Computed values

With r2SCAN, we obtain for Bi2CdS4 in C2/m a net magnetic moment μ of 0.0 Bohr magnetons per atom. Calculations on CaTe$_{3}$ in P4/mmm (wavelength: 633, thickness: 10) with PBEsol yield a smallest principal value of ħω_p of 7.46 eV, a spectral reflectance at 633 nm of 89 %, a plasmonic quality factor −ε$_{1}$/ε$_{2}$ at 633 nm of 5.10, a color coordinate L* of 90, a CIE a* of -1 and a CIELAB b* of 34. Calculations on Ti$_{2}$H in Pmmm with r2SCAN yield a ΔH$_{f}$ of -0.2 eV atom⁻¹. Calculations on ZnSe$_{6}$ in C2 with r2SCAN yield a net magnetic moment μ of 0.0 Bohr magnetons per atom. Calculations on RbKPdP$_{2}$ in Cmcm (element: Rb) with r2SCAN, harmonic yield an RMS displacement of Rb along one axis at 298 K (r2SCAN) of 0.176 Å. With r2SCAN+rVV10, we obtain for Th3C5 in C2 a D$_{calc}$ of 9.55 g/cm3, a decomposition energy ΔE$_{d}$ (compound minus competing phases) of 18 meV per atom, a cohesive energy of 7.59 eV atom⁻¹ and a Fermi-level density of states of 0.35 per eV per atom. Calculations on ThGa$_{2}$ in I4$_{1}$/amd with phonons alone in r2SCAN, at 300 K yield an electronic mean free path ℓ at T = 300 K of 29.9 nm. With r2SCAN+rVV10, we obtain for CoPtCu$_{2}$Au$_{7}$O$_{2}$ in P3m1 (wavelength: 633, thickness: 10) a plasma frequency anisotropy ω$_{p}$,mid/ω$_{p}$,max along the principal axes of 1, a spectral reflectance at 633 nm of 67 %, a plasmonic quality factor −ε$_{1}$/ε$_{2}$ at 633 nm of 1.07, a color coordinate L* of 78, a CIE a* of 8 and a CIELAB b* of 8. Calculations on LiTh$_{2}$AlSi$_{2}$ in Imm2 with r2SCAN yield a net magnetic moment μ of 0.0 Bohr magnetons per atom. With r2SCAN, we obtain for Zn(HCO$_{2}$)(OH) in Cc (gap: HSE06, wavelength: 589, thickness: 500) a calculated Kane parameter E$_{p}$ for the transition across the lowest direct bandgap of 0.67 eV. Calculations on BaLa2Ti3O10 in Cmcm with r2SCAN (remark: without LO-TO splitting) yield an ω$_{max}$(Γ) of 879 1/cm. With HSE06, on the structure from r2SCAN+rVV10, of the electrons alone, at long wavelengths, we obtain for potassium hexafluoroarsenate (KAsF$_{6}$) in F$\bar{4}$3m a n (HSE06) of 1.332 and a birefringence at the HSE06 level of 0.000. Calculations on stannous oxide (SnO) in P2$_{1}$/c with r2SCAN, averaged at 300 K yield an avg. m$_{h}$* of 0.59 m_e. With r2SCAN, we obtain for Na$_{23}$Ba$_{6}$B$_{30}$ in P4mm a calculated energy band gap of 0.0 eV. Calculations on Rb$_{2}$KBiBr$_{6}$ in Fm$\bar{3}$m with r2SCAN+rVV10 yield a ΔH$_{f}$ of -1.5 eV atom⁻¹. Calculations on Ta$_{3}$MoC$_{4}$ in Pm$\bar{3}$m with r2SCAN yield a net magnetic moment μ of 0.0 Bohr magnetons per atom. Calculations on Li$_{2}$CdSiO$_{4}$ in Pmn2$_{1}$ with r2SCAN (remark: without LO-TO splitting) yield an ω$_{max}$(Γ) of 932 1/cm. With the Bethe-Salpeter equation (on r2SCAN's bands), we obtain for Rb$_{2}$PdC$_{2}$ in Pbcn a BSE binding energy of the lowest singlet exciton of 0.580 eV, an energy of the first bright exciton relative to the lowest singlet exciton of 0.000 meV, an energy spacing from the lowest singlet exciton (S$_{1}$) to the first nondark one of 0.000 meV and a singlet–triplet exchange splitting of the lowest exciton of 168.3 meV. With r2SCAN, we obtain for Ca$_{3}$BiF$_{4}$ in P4/mmm a ΔH$_{f}$ of -3.4 eV atom⁻¹. With r2SCAN+rVV10, we obtain for Hg4SiS6 in Cc a ΔH$_{f}$ of -0.4 eV atom⁻¹. With r2SCAN+rVV10, we obtain for Li$_{2}$ZnTe$_{2}$ in Ibam a ΔH$_{f}$ of -0.8 eV atom⁻¹. Calculations on Hf4In3C2Cl2 in P-3m1 (wavelength: 633, thickness: 10) with r2SCAN+rVV10, for the best-conducting or the mean polarisation yield an energy ħω_pl of the lowest plasma resonance (highest-conductivity or mean polarisation) of 11.96 eV. Calculations on K$_{2}$Mg$_{3}$AgSb$_{3}$ in P$\bar{6}$ with r2SCAN yield a net magnetic moment μ of 0.0 Bohr magnetons per atom. Calculations on Hg2Ge2O5 in C2 with HSE06 yield a calculated minimum direct band gap of 4.29 eV, a D$_{calc}$ of 6.04 g/cm3 and a decomposition energy ΔE$_{d}$ (compound minus competing phases) of 17 meV per atom. With HSE06, we obtain for ZrSe2S in P21/m a calculated minimum direct band gap of 1.39 eV. With r2SCAN, we obtain for SrZn$_{2}$Ge$_{2}$ in I4/mmm a ΔH$_{f}$ of -0.3 eV atom⁻¹. Calculations on Y2Tl2N in P-3m1 with r2SCAN+rVV10 yield a net transport spin polarization along the majority-spin direction of 0.0 %, an RMS Fermi velocity v$_{F}$,rms of 6.33 10⁵ m/s, a smallest principal value of the plasma frequency tensor of 2.32 eV, a ρλ of 20.4 10⁻¹⁶ Ω m², a ρλ along the best axis of 15.9 10⁻¹⁶ Ω m² and a ρλ along the worst axis of 48.2 10⁻¹⁶ Ω m². Calculations on 1T-molybdenum disulphide in P$\bar{3}$m1 with r2SCAN+rVV10 yield a net transport spin polarization along the majority-spin direction of 0.0 %, an RMS Fermi velocity v$_{F}$,rms of 4.46 10⁵ m/s, a smallest principal value of the plasma frequency tensor of 1.96 eV, a ρλ of 21.0 10⁻¹⁶ Ω m², a ρλ along the best axis of 16.0 10⁻¹⁶ Ω m² and a ρλ along the worst axis of 55.3 10⁻¹⁶ Ω m². Calculations on SrCaPd$_{2}$H$_{4}$ in P4/mmm with r2SCAN yield a phonon-limited resistivity at 300 K along the most conductive direction (r2SCAN) of 9.08 μΩ cm, a ratio of the largest to the smallest principal resistivity calculated with r2SCAN of 1.76, a phonon-limited resistivity at 77 K from the Ziman formula (r2SCAN) of 0.84 μΩ cm, a relative temperature coefficient of the electron-phonon resistivity, d(ln ρ)/dT, at 300 K of 0.60 % per K, a Drude mean free time of electrons at 300 K from the r2SCAN functional of 13.6 fs and an unscreened plasma frequency ω$_{p}$ from the r²SCAN functional of 5.82 eV. With a calculation of effective masses (r2SCAN on HSE06's structure, without spin-orbit coupling), we obtain for TlPb2Ta3O10 in P4/mmm a largest principal effective mass of holes of 6.01 m_e, a splitting between the top two valence bands at the VBM of 0.20 eV, a minimum interband spacing to the next-higher band over near-edge electron states of 0.14 eV and a minimum splitting between the top two valence bands near the VBM of 0.13 eV. With r2SCAN+U, we obtain for BeCrF$_{6}$ in R$\bar{3}$ a ΔH$_{f}$ of -2.9 eV atom⁻¹. With HSE06+D3, we obtain for B3N3H2 in Pm an atomic volume of 9 Å³/atom.